Computed values

When the reaction PH3(g) → PH2* + H* (dissociative adsorption; PH2 goes to the Ga atom and H to the As atom) at two bonded surface atoms (bare Ga and bare As) on clean GaAs(110) (1.35 nm² cell) is calculated with transition-state theory on r²SCAN+rVV10 (remark: this method missed its lab check on barriers), the lg(r/s⁻¹) per free surface site, gas → TS, 1 Torr, 400 °C is -1.8, the lg(r/s⁻¹) per free surface site, gas → TS, 1 Torr, 550 °C is -0.9, the lg(r/s⁻¹) per free surface site, gas → TS, 1 Torr, 700 °C is -0.3, the log10(k/s⁻¹) from the adsorbed state at 400 °C is 2.8, the log10(k/s⁻¹) from the adsorbed state at 550 °C is 4.5 and the log10(k/s⁻¹) from the adsorbed state at 700 °C is 5.8.